Calculated properties

rock-salt YAs (Fm-3m), -4.5% biaxial strain in the (001) plane, other dimensions held; DFT (r2SCAN); energy relative to the unstrained cell 78.77 meV/atom; mean in-plane stress, positive in tension -12.88 GPa
zinc-blende ZnS (F-43m), +0.5% strain applied along the [111] axis; PET-MAD-S 1.6 (machine-learned potential); energy relative to the unstrained cell 0.168 meV/atom; uniaxial stress, positive in tension 0.570 GPa
cubic boron arsenide, (001) biaxial strain, ε_∥ = +2.4%, ε_⊥ = 0; PET-OMat-S (machine-learned potential); energy relative to the unstrained cell 14.94 meV/atom; mean in-plane stress, positive in tension 6.831 GPa
GaAlN2 (P4/mmm), -3% strain along [001], no Poisson relaxation; DFT (r2SCAN); energy relative to the unstrained cell 11.84 meV/atom; uniaxial stress, positive in tension -14.83 GPa
NaTl-type LiZn (Fd-3m), +1.8% [001]/[110] shear strain; PET-MAD-S 1.6 (machine-learned potential); energy relative to the unstrained cell 0.615 meV/atom; shear stress 0.757 GPa
carbon (C) (R-3m), biaxially strained by -1.5% in the (0001) plane; GFN1-xTB (tight binding); energy relative to the unstrained cell 18.88 meV/atom; mean in-plane stress, positive in tension -24.26 GPa
SrZn2Sb2 (P-3m1), +4.5% biaxial strain in the (0001) plane, other dimensions held; PET-OMAD-S (machine-learned potential); energy relative to the unstrained cell 33.70 meV/atom; mean in-plane stress, positive in tension 4.052 GPa
α-calcium fluoride, biaxially strained by -1% in the (111) plane; PET-OMat-S (machine-learned potential); energy relative to the unstrained cell 1.071 meV/atom; mean in-plane stress, positive in tension -1.236 GPa
B2PSb (R3m), +1.5% strain applied along the [0001] axis; MACE-MPA-0 (machine-learned potential); energy relative to the unstrained cell 1.966 meV/atom; uniaxial stress, positive in tension 2.794 GPa
wurtzite AlN (P63mc), +1.5% uniaxial strain along [11-20]; MEAM (force field); energy relative to the unstrained cell 1.082 meV/atom; uniaxial stress, positive in tension 1.781 GPa
Ag (Fm-3m), -3% biaxial strain in the (001) plane; PET-OMat-S (machine-learned potential); energy relative to the unstrained cell 7.334 meV/atom; mean in-plane stress, positive in tension -2.363 GPa
SiSn (P-6m2), biaxially strained by -1.6% in the (0001) plane; PET-OMat-S+D3(BJ) (machine-learned potential); energy relative to the unstrained cell 6.306 meV/atom; mean in-plane stress, positive in tension -2.386 GPa
Rb (Im-3m), +2.4% biaxial strain in the (111) plane, other dimensions held; MACE-MPA-0 (machine-learned potential); energy relative to the unstrained cell 5.121 meV/atom; mean in-plane stress, positive in tension 0.375 GPa
zinc-blende SiGe, biaxially strained by -0.8% in the (001) plane; Tersoff (force field); energy relative to the unstrained cell 1.317 meV/atom; mean in-plane stress, positive in tension -1.250 GPa
GeSiC2 (P-4m2), biaxially strained by -1% in the (100) plane; GFN1-xTB (tight binding); energy relative to the unstrained cell 3.117 meV/atom; mean in-plane stress, positive in tension -4.305 GPa
fluorite-type SrCl2 (Fm-3m), +3% biaxial strain in the (001) plane, other dimensions held; DFT (LDA); energy relative to the unstrained cell 15.08 meV/atom; mean in-plane stress, positive in tension 2.821 GPa